First-principles data

Calculations on B at an interstitial site in Fe3Al2Si3 (space group P-1) with r2SCAN meta-GGA yield a B binding energy (one added atom) of -2.04 eV, a volume occupied by a single inserted B atom of 8.8 Å3 and a change in total magnetization of the cell upon insertion of one B atom of 3 μ_B. Calculations on B at an interstitial site in ordered Hf0.5Ti0.5C (space group R-3m) with r2SCAN meta-GGA yield a B binding energy (one added atom) of -1.30 eV, a volume occupied by a single inserted B atom of 6.9 Å3 and a change in total magnetization of the cell upon insertion of one B atom of 0.00 μ_B. Calculations on interstitial B in IrZn15 (space group P-6m2) with r2SCAN meta-GGA yield a B binding energy (one added atom) of -1.97 eV, a volume occupied by a single inserted B atom of 13.7 Å3 and a change in total magnetization of the cell upon insertion of one B atom of 0.00 μ_B. With r2SCAN+rVV10, we obtain for interstitial B in CdZn4Te4S (space group Imm2) a B binding energy (one added atom) of -3.48 eV, a volume occupied by a single inserted B atom of 20.9 Å3 and a change in total magnetization of the cell upon insertion of one B atom of 1 μ_B. With r2SCAN meta-GGA, we obtain for B at an interstitial site in ordered Ge0.5Si0.5S2 (space group I-4) (remark: with the framework broken) a B binding energy (one added atom) of -1.53 eV. With r2SCAN meta-GGA, we obtain for B at an interstitial site in SrMg5Ge2 (space group Immm) a B binding energy (one added atom) of -1.92 eV, a volume occupied by a single inserted B atom of 15.2 Å3 and a change in total magnetization of the cell upon insertion of one B atom of 0.70 μ_B. With r2SCAN meta-GGA, we obtain for B at an interstitial site in SmPt4Al6 (space group P-6m2) (remark: 4f moments left out) a B binding energy (one added atom) of -1.64 eV, a volume occupied by a single inserted B atom of 9.9 Å3 and a change in total magnetization of the cell upon insertion of one B atom of 0.00 μ_B. With r2SCAN meta-GGA, we obtain for B at an interstitial site in Cu8Si (space group I4/mmm) a B binding energy (one added atom) of -1.58 eV, a volume occupied by a single inserted B atom of 10.5 Å3 and a change in total magnetization of the cell upon insertion of one B atom of 0.00 μ_B. With r2SCAN meta-GGA, we obtain for interstitial B in Zr2Ti2GaC3 (space group P63/mmc) a B binding energy (one added atom) of -0.31 eV, a volume occupied by a single inserted B atom of -2.3 Å3 and a change in total magnetization of the cell upon insertion of one B atom of 0.00 μ_B. Calculations on B at an interstitial site in Cu4Si (space group I4/m) with r2SCAN meta-GGA yield a B binding energy (one added atom) of -1.86 eV, a volume occupied by a single inserted B atom of 11.6 Å3 and a change in total magnetization of the cell upon insertion of one B atom of 0.00 μ_B. With r2SCAN meta-GGA, we obtain for B at an interstitial site in Ta3W5 (space group Im-3m) a B binding energy (one added atom) of -1.05 eV, a volume occupied by a single inserted B atom of 9.9 Å3 and a change in total magnetization of the cell upon insertion of one B atom of 0.00 μ_B. With r2SCAN meta-GGA, we obtain for interstitial B in MnGeN2 (space group Pna21) (remark: with one N atom pushed out of its site, with the framework broken) a B binding energy (one added atom) of -2.84 eV. Calculations on B at an interstitial site in Gd3AlO6 (space group Cmc21) with r2SCAN meta-GGA yield a B binding energy (one added atom) of -4.03 eV, a volume occupied by a single inserted B atom of 6.3 Å3 and a change in total magnetization of the cell upon insertion of one B atom of -1 μ_B. Calculations on B at an interstitial site in Ti5NbC4 (space group C2/m) with r2SCAN meta-GGA yield a B binding energy (one added atom) of 1.35 eV, a volume occupied by a single inserted B atom of 4.9 Å3 and a change in total magnetization of the cell upon insertion of one B atom of -2.8 μ_B. With r2SCAN meta-GGA, we obtain for B at an interstitial site in MnFe4Si3 (space group Amm2) a B binding energy (one added atom) of 0.29 eV, a volume occupied by a single inserted B atom of -3.0 Å3 and a change in total magnetization of the cell upon insertion of one B atom of -5.32 μ_B. Calculations on B at an interstitial site in V3SiC2 (space group P63/mmc) with GGA-PBEsol yield a B binding energy (one added atom) of -1.34 eV, a volume occupied by a single inserted B atom of 3.2 Å3 and a change in total magnetization of the cell upon insertion of one B atom of 0.00 μ_B. Calculations on B at an interstitial site in Co3Ni2 (space group R-3m) with r2SCAN meta-GGA yield a B binding energy (one added atom) of -0.40 eV, a volume occupied by a single inserted B atom of 8.4 Å3 and a change in total magnetization of the cell upon insertion of one B atom of -1.49 μ_B. Calculations on B at an interstitial site in Sr3Mg4Si4 (space group Immm) with r2SCAN meta-GGA (remark: with the framework broken) yield a B binding energy (one added atom) of -1.21 eV. Calculations on B at an interstitial site in Ni7PtSi8 (space group P-1) with r2SCAN meta-GGA (remark: with the framework broken) yield a B binding energy (one added atom) of -2.08 eV. Calculations on B at an interstitial site in Ta3Al2C (space group P4132) with r2SCAN meta-GGA (remark: with one C atom pushed out of its site) yield a B binding energy (one added atom) of -1.54 eV and a volume occupied by a single inserted B atom of 9.1 Å3. With r2SCAN meta-GGA, we obtain for interstitial B in MnCuAs (space group Pnma) (remark: may include the filling of a band) a B binding energy (one added atom) of -3.13 eV. Calculations on B at an interstitial site in L12 titanium trialuminide with r2SCAN meta-GGA (remark: sensitive to the k-mesh) yield a B binding energy (one added atom) of -1.33 eV. Calculations on B at an interstitial site in Cu4Ge (space group I4/m) with r2SCAN meta-GGA yield a B binding energy (one added atom) of -1.85 eV, a volume occupied by a single inserted B atom of 11.6 Å3 and a change in total magnetization of the cell upon insertion of one B atom of 0.00 μ_B. Calculations on B at an interstitial site in Sc6CN2 (space group C2/m) with r2SCAN meta-GGA yield a B binding energy (one added atom) of 0.43 eV, a volume occupied by a single inserted B atom of 6.3 Å3 and a change in total magnetization of the cell upon insertion of one B atom of 0.00 μ_B. With r2SCAN meta-GGA, we obtain for B at an interstitial site in Ba4Nb2O9 (space group P63/m) a B binding energy (one added atom) of -1.76 eV, a volume occupied by a single inserted B atom of 7.8 Å3 and a change in total magnetization of the cell upon insertion of one B atom of 1 μ_B. Calculations on interstitial B in Hf5Si3 (space group P63/mcm) with r2SCAN meta-GGA yield a B binding energy (one added atom) of 1.25 eV, a volume occupied by a single inserted B atom of 3.8 Å3 and a change in total magnetization of the cell upon insertion of one B atom of 0.00 μ_B. With r2SCAN meta-GGA, we obtain for interstitial B in Zr7N8 (space group P-1) a B binding energy (one added atom) of -1.90 eV, a volume occupied by a single inserted B atom of 0.5 Å3 and a change in total magnetization of the cell upon insertion of one B atom of 0.00 μ_B. With r2SCAN meta-GGA, we obtain for B at an interstitial site in Co13Pt3 (space group P-6m2) a B binding energy (one added atom) of -0.42 eV, a volume occupied by a single inserted B atom of 6.3 Å3 and a change in total magnetization of the cell upon insertion of one B atom of -1.06 μ_B. With r2SCAN meta-GGA, we obtain for interstitial B in Ta2V3C4 (space group C2/m) a B binding energy (one added atom) of -0.03 eV, a volume occupied by a single inserted B atom of 6.8 Å3 and a change in total magnetization of the cell upon insertion of one B atom of 0.00 μ_B. With r2SCAN meta-GGA, we obtain for B at an interstitial site in Ti8ON3 (space group C2/m) a B binding energy (one added atom) of 0.74 eV, a volume occupied by a single inserted B atom of 6.3 Å3 and a change in total magnetization of the cell upon insertion of one B atom of 0.00 μ_B. Calculations on B at an interstitial site in Zr6C3O2 (space group C2/m) with r2SCAN meta-GGA yield a B binding energy (one added atom) of 0.81 eV, a volume occupied by a single inserted B atom of 5.1 Å3 and a change in total magnetization of the cell upon insertion of one B atom of 0.00 μ_B. Calculations on B at an interstitial site in HfZr4N (space group C2/c) with r2SCAN meta-GGA yield a B binding energy (one added atom) of 0.74 eV, a volume occupied by a single inserted B atom of 9.2 Å3 and a change in total magnetization of the cell upon insertion of one B atom of 0.00 μ_B.